Ta$_{2}$VSiC$_{4}$ (No. 156) was studied in TM, where its formation energy from the elements equals 0.04 eV/atom. the strontium calcium hafnium oxide Sr$_{2}$CaHf$_{3}$O$_{9}$ (No. 6) was studied in r2SCAN (remark: doubtful), where its formation energy from the elements equals -3.64 eV/atom.